Calculated properties

Task: estimate the r²SCAN result for TiZr₆Sc₂C₉ [P3̄1m, no. 162].
Answer: compression modulus 213 GPa

Task: estimate the r2SCAN+rVV10 result for the (112̄0) face of S₆As₄O₆ [R3̄m, no. 166].
Answer: surface energy 0.2 J m-2

Q: What does r²SCAN give for the (010) face of GaCuS₂ [Pca2₁, no. 29]?
A: The ionization potential is 5.5 eV.

Task: estimate the r2SCAN+U result for the (010) face of FeCsF₆ [Cmmm, no. 65].
Answer: surface energy 0.1 J m-2